DFT results

According to PET-OMat-S (machine-learned potential), BiO2 [I41/amd] has a B_0 of 110 GPa.
According to r²SCAN+rVV10, Ga₂Se₂S [Cm] (using the Sb₂Se₂S cell parameters) (remark: doubtful: a control may not isolate what it is meant to, or may not be quite as described) has a B_0 of 10 GPa.
According to DFT (r2SCAN), Ba₂HfOS₃ [Immm] has a B_0 of 75 GPa.
According to DFT-PBEsol, Ti₂SiMoC₄ [P3m1] has a B_0 of 197 GPa.